Ga2O3 with an amorphous structure, Ga atom (bonded to 4 O; 3.56 Å from the defect) at an O vacancy holding two H (charge +2; as one H on metal and a hydroxyl; the missing O was bonded to 3 Ga; nearest metals Ga at 1.8 Å, Ga at 1.9 Å, Ga at 2.3 Å, Ga at 3.0 Å and Ga at 3.7 Å) by r²SCAN (remark: such values missed their lab check; a learned potential made the glass) -> quadrupole coupling C_Q of ⁷¹Ga 36.7 MHz, field-gradient asymmetry η 0.51
amorphous Ga-Zn-O with Ga:Zn = 2:1, Ga atom (bonded to 4 O at 1.83 to 1.86 Å), defect-free, quenched sample 6 by HSE06 on r2SCAN geometries (remark: such values missed their lab check; a learned potential made the glass) -> quadrupole coupling C_Q of ⁷¹Ga 18.8 MHz
amorphous Ga-Zn-O with Ga:Zn = 5:1, Ga atom (bonded to 4 O; 3.03 Å from the defect) at interstitial H (charge +1; as a hydroxyl; nearest metals Ga at 2.4 Å, Ga at 2.5 Å, Ga at 2.9 Å, Ga at 3.0 Å and Ga at 3.0 Å) by LAK on r2SCAN geometries (remark: such values missed their lab check; a learned potential made the glass) -> quadrupole coupling C_Q of ⁷¹Ga -25.0 MHz
amorphous 1:4:1 indium-gallium-zinc oxide, Ga atom (bonded to 5 O; 3.41 Å from the defect) at an O vacancy (charge 0; the missing O was bonded to 1 In and 2 Ga; nearest metals Ga at 1.8 Å, In at 1.8 Å, Ga at 2.6 Å, Ga at 3.3 Å and Ga at 3.3 Å) by r²SCAN (remark: such values missed their lab check; a learned potential made the glass; the sign means little, as η is near 1) -> quadrupole coupling C_Q of ⁷¹Ga 18.0 MHz, field-gradient asymmetry η 0.91